Simulation summary

Nb(S2)(P2S6) (Cmce), at 300 K
functional: r²SCAN+rVV10
cutoff frequency for 50% of the phonon heat transport: 38 cm-1
cutoff frequency for 90% of the phonon heat transport: 132 cm-1

gallium telluride (GaTe) (R3m), evaluated at temperature T = 300 K
functional: r²SCAN+rVV10
cutoff frequency for 50% of the phonon heat transport: 43 cm-1
cutoff frequency for 90% of the phonon heat transport: 75 cm-1

tellurite (tellurium dioxide), evaluated at temperature T = 600 K
functional: r²SCAN+rVV10
cutoff frequency for 50% of the phonon heat transport: 46 cm-1
cutoff frequency for 90% of the phonon heat transport: 282 cm-1

Cl₂O₇Pr₂Ta₂ (C2/m), evaluated at temperature T = 300 K
functional: DFT-r2SCAN
cutoff frequency for 50% of the phonon heat transport: 67 cm-1
cutoff frequency for 90% of the phonon heat transport: 214 cm-1